Computed values

compound; space group; theory; magnetic moment [μB per atom]
YC; C2/m; rev-vdW-DF2; 0.00
Ti3B2; P4/mbm; DFT (PBEsol); 0.00
Ag12Zn12In11IrSe36; P1; r2SCAN+rVV10; 0.00
Sc3InO; Pm-3m; DFT (r2SCAN); 0.00